Calculated properties

thallium actinium telluride (TlAcTe2) (R-3m) by HSEsol -> net magnetic moment μ 0.00 μ_B/atom
Cs2LiLaBi2 intermetallic (P4_2/nmc) by HSE06 hybrid DFT -> calculated min. direct gap 1.59 eV